Crystal, Space group, Theory, Phonon cutoff frequency [cm⁻¹], Highest Γ-point LO phonon wavenumber [cm⁻¹], First moment of the normalized phonon density of states [cm⁻¹], Debye temperature θD from the average phonon frequency [K], Largest gap in the vibrational density of states (VDOS) [cm⁻¹], Zero-point vibrational energy [meV atom⁻¹]
scandium aluminum vanadium oxide (ScAlV₂O₆), P1, r2SCAN+U, 718, 718, 403, 774, 0, 75.0